DFT results

[r2SCAN+U] Mn5H2F8 (Pmn21, #31): largest atomic moment = 4.23 μB, magnetisation = 0.31 T, lead of parallel spins over the best other order = -30 meV per magnetic atom